| Formula | Space group | experiment | Theory | Remark | Result |
|---|---|---|---|---|---|
| ScB12 | Fm-3m | - | AM05 | - | near-Fermi-level density of states (DOS, window half-width ≈ 0.4 eV) 0.081 states/eV per atom |
| InSeBr | P63mc | - | vdW-DF3-opt2 | doubtful: the cell is unstable against strain in DFT | Hill shear modulus 9.87 GPa; aggregate Young's modulus Y (VRH) 26.19 GPa; elastic constant C11 58.53 GPa; elastic constant C12 35.18 GPa; elastic constant C13 11.04 GPa; elastic constant C33 26.09 GPa |
| BiSc₃O₆ | R3̄ | - | HSE06 | - | density ρ 5.317 g/cc; mean nearest-neighbour distance 2.097 Å; unit cell dimension a 5.615 Å; length of lattice vector c 15.09 Å; average Bi-site bond length (6 nearest neighbors) 2.370 Å |
| rock salt hafnium nitride | Fm3̄m | density = 13.8 g/cm³ (cubic, 298 K), a = 4.525 Å (rock-salt) | r²SCAN | - | density ρ 13.93 g/cc; mean nearest-neighbour distance 2.256 Å; unit cell dimension a 4.511 Å; average Hf-site bond length (6 nearest neighbors) 2.256 Å |
| Mg2Y6N | Fm-3m | - | PBEsol | - | near-Fermi-level density of states (DOS, window half-width ≈ 0.2 eV) 1.193 states/eV per atom; Hill shear modulus 33.11 GPa; aggregate Young's modulus Y (VRH) 82.18 GPa; elastic constant C11 85.21 GPa; elastic constant C12 36.75 GPa; elastic constant C44 40.81 GPa |
| SnGeO₃ | P2₁/c | - | rev-vdW-DF2 | - | formation enthalpy -1.61 eV per atom |
| SnCdTe₂ | P4̄m2 | - | Hartree-Fock | - | computed minimum direct band gap 4.961 eV |
| LaCaPS | R3̄m | - | PBEsol | - | elastic-constant Debye temperature T_D 241.8 K |
| Mg₂SnS₄ | P3̄m1 | - | HSE06 | doubtful: it includes the strain energy of another functional's geometry | formation enthalpy -1.05 eV per atom |
| V₅NiSi₂ | P4̄m2 | - | PET-OMat-S (machine-learned potential) | - | volume per atom 12.7 Å3/atom |
| diniobium carbide | P3̄m1 | - | BLYP | - | near-Fermi-level density of states (DOS, window half-width ≈ 0.2 eV) 0.506 states/eV per atom; mean Fermi velocity ⟨v_F⟩ 2.844 10⁵ m/s |
| Ti5NbCo6 | Immm | - | r²SCAN | - | volume per atom 12.9 Å3/atom |